| Compound | Symmetry | Case | experimental value | Method | Remark | Result |
|---|---|---|---|---|---|---|
| CdRbClBr2 | P2_1/m | -1.5% biaxial strain in the (001) plane | - | DFT (r2SCAN) | - | volume per atom 32 Å³/atom |
| ZrCuPdAl | F-43m | - | - | DFT-LDA | - | computed E_gap 0.0 eV |
| Sr2TeI2 | P-3m1 | +2% biaxial strain in the (0001) plane | - | HSE06+BSE | - | E_B of the lowest-lying direct exciton 0.580 eV; photon energy of the first optically allowed exciton resonance 3.516 eV; n_BSE(589 nm) 2.364 |
| MoNbS3Se | P3m1 | +1.5% uniaxial strain along [11-20] | - | rev-vdW-DF2 | - | computed E_gap 0.0 eV |
| TaBS | R-3m | - | - | rVV10 | - | c33 85.97 GPa; c44 17.93 GPa; Poisson's ratio (Voigt–Reuss–Hill average) 0.251 |
| AlGa6AsSb6 | Imm2 | +0.5% uniaxial strain along [100] | - | DFT (PBEsol) | - | volume per atom 28 Å³/atom |
| LaZrTaO6 | P42nm | - | - | DFT (r2SCAN) | - | electron effective mass m* 2.22 m0 |
| SnZnRhRu | F-43m | - | - | DFT (PBEsol) | - | volume per atom 15 Å³/atom |
| TiHfCSb | P-6m2 | on the lattice of HfZrCSb | - | hybrid DFT (HSE06) | - | density of states within about 0.2 eV of the Fermi energy 0.511 states/eV per atom |
| SrBaFr2F6 | Fm-3m | -2% biaxial strain in the (111) plane | - | hybrid DFT (HSE06) | doubtful: the cell may not be fully relaxed | volume per atom 24 Å³/atom |
| B2 CuY | - | - | band gap = 0 eV (B2 (CsCl type), a metal, no gap) | hybrid DFT (HSE06) | - | computed E_gap 0.0 eV |
| AlGa2In2P5 | Imm2 | - | - | r2SCANh | - | volume per atom 22 Å³/atom |